First-principles data

According to G₀W₀@r2SCAN, HfTeSe in P3m1 has a G0W0 band narrowing at the Fermi level (r2SCAN starting point) of -20 %, an occupied quasiparticle bandwidth from one-shot GW on r2SCAN of 5.94 eV and a quasiparticle renormalization factor Z at E_F from G₀W₀ on top of r²SCAN of 0.74. At the G₀W₀@r2SCAN level, InBi3Te4 in Pm shows a G0W0 band narrowing at the Fermi level (r2SCAN starting point) of -5 %, an occupied quasiparticle bandwidth from one-shot GW on r2SCAN of 6.41 eV and a quasiparticle renormalization factor Z at E_F from G₀W₀ on top of r²SCAN of 0.741. According to G₀W₀@r2SCAN, hexagonal GST-225 has a G0W0 band narrowing at the Fermi level (r2SCAN starting point) of -5 %, an occupied quasiparticle bandwidth from one-shot GW on r2SCAN of 10.35 eV and a quasiparticle renormalization factor Z at E_F from G₀W₀ on top of r²SCAN of 0.744. At the G₀W₀@r2SCAN level, Nb2LaO6 in C2/m shows a G0W0 band narrowing at the Fermi level (r2SCAN starting point) of -8 %, an occupied quasiparticle bandwidth from one-shot GW on r2SCAN of 0.95 eV and a quasiparticle renormalization factor Z at E_F from G₀W₀ on top of r²SCAN of 0.60. At the G₀W₀@r2SCAN level, TiP-type HfAs in P63/mmc shows a G0W0 band narrowing at the Fermi level (r2SCAN starting point) of -2 %, an occupied quasiparticle bandwidth from one-shot GW on r2SCAN of 7.41 eV and a quasiparticle renormalization factor Z at E_F from G₀W₀ on top of r²SCAN of 0.741. According to G₀W₀@r2SCAN, 1T-TiLiSe2 has a G0W0 band narrowing at the Fermi level (r2SCAN starting point) of 10 %, an occupied quasiparticle bandwidth from one-shot GW on r2SCAN of 6.60 eV and a quasiparticle renormalization factor Z at E_F from G₀W₀ on top of r²SCAN of 0.524.